First-principles data

1. Ni3In2Bi2 in C2/m: r2SCAN calculated energy gap 0.00 eV
2. Al2GeSiO7 in Cm, (010) facet, film thickness 3.9 Å: PBE0@PBE (remark: doubtful: the cell's symmetry or starting geometry may have kept it from a lower structure) calculated energy gap 3.76 eV